DFT results

compound  space group  system  theory  remark  result
monoclinic zirconia  -  Nb–Ga complex (Nb_Zr–Ga_Zr), charge +1, spin 1/2, about C1 symmetry, nucleus: Zr with 7 O at 2.04 to 2.27 Å, 2.27 Å from the atom with the most spin  r2SCAN on HSE06 geometries  a lower, rearranged state exists  quadrupole coupling eQVzz/h of ⁹¹Zr -33.0 MHz; net spin on the atom (in its Voronoi cell) -0.014 electrons
ordered Hf0.5Zr0.5O2  Pc  Co dopant on a Hf site, polar orthorhombic phase, Hf and Zr in alternate (001) planes, charge 0, spin 5/2, about C1 symmetry, nucleus: Zr with 7 O at 2.05 to 2.29 Å, 3.65 Å from the atom with the most spin  r2SCAN on HSE06 geometries  not checked against measurements; a lower, rearranged state exists  quadrupole coupling eQVzz/h of ⁹¹Zr 20.7 MHz